Simulation summary

P<sub>Si</sub>-C<sub>i</sub> in 4H-SiC (P6<sub>3</sub>mc) (polytype: 4H, defect charge: 0, total spin: 1/2, Si site: hexagonal, approx. defect point group: Cs) was studied in PBEsol on HSE06 geometries, where its total spin population on the C atoms equals 0.78 electrons, its total spin population on the P atoms equals 0.04 electrons and its total spin population on the Si atoms equals 0.19 electrons.